First-principles data

## O vacancy with 2 of its neighboring O swapped for 2 N, near the a-Al2O3/a-InGaZnO4 interface, 0.4 Å into the amorphous Al2O3 from interface 2
r²SCAN results
remark: one site in one model; involves a charge at which two N have bonded as N2 or its anion; includes a wider rearrangement of the stack; an unsure charge correction; the same calculation in HSE06 missed its lab check
transition level above valence band of amorphous InGaZnO4 (+6/+5): 0.93 eV
transition level above valence band of amorphous InGaZnO4 (+5/+3): 1.27 eV